{"compound": "wurtzite AlN", "space_group": "P63mc", "system": "interstitial N, charge -3, Cs symmetry", "method": "HSE06 at r2SCAN's lattice", "minimum N-Al bond distance at the defect site [angstrom]": 1.782}